Computed values

Wulff-shaped particle of θ (C2/m) Al2O3, with water at a chemical potential of -1.5 eV from a free molecule's energy at 0 K, from bulk and surface energies alone
functional: r2SCAN+rVV10
remark: this method missed its lab check; rough under about 2 nm
equivalent sphere diameter below which it is more stable than the α (corundum, R-3c) phase (at that phase's density): 1.2 nm